With DFT-LDA, we obtain for CsRbTi4C2P2 [I4mm] (remark: doubtful: it includes the strain energy of another functional's geometry) an excess enthalpy over a mechanical mixture of P4mm RbTi₂CP and P4mm CsTi₂CP of 4.394 meV atom⁻¹.